Crystal & Space group & Functional & Volume [Å³ per atom] \\
\hline
Cd3Pt4Li & I4/mmm & DFT (PBEsol) & 15.9 \\